Calculated properties

Compound & Symmetry & Case & Theory & Remark & Result \\
\hline
Y3SCl3 & R-3 & - & r²SCAN+rVV10 & - & formation energy -2.21 eV per atom \\
LaGaTeO6 & P-31c & - & G0W0@r²SCAN (with r²SCAN's spin-orbit coupling added) & - & calculated least direct gap by G0W0 with spin-orbit coupling 6.12 eV; calculated excess of the least direct gap over the band gap by G0W0 with spin-orbit coupling 0.06 eV \\
Hf2GaC & P63/mmc & - & HSE06 & - & calculated band gap 0.00 eV \\
Ag2HgSiSeS3 & Cm & - & r2SCAN & - & calculated least direct gap 0.88 eV \\
Hg2BeTe3 & Cmc21 & Ag on Hg's site & a hydrogen-like model (on r²SCAN+rVV10's band mass) & a hydrogen-like estimate & defect's acceptor level, above the valence-band top 0.02 eV; defect's deepest level, from the nearer band edge 0.02 eV \\
Mg2CdSeS2 & Cmc21 & - & HSE06 & - & volume 24.7 Å³ per atom \\
AgZnB4C16N16 & C2/m & - & r²SCAN+rVV10 & the magnetic order is undecided & largest atomic moment 0.60 μB; magnetisation 0.02 T; lead of parallel spins over the best other order -1 meV per magnetic atom \\
(0001) YPt2Sn surface & P63/mmc & - & r2SCAN & - & surface energy 1.43 J/m² \\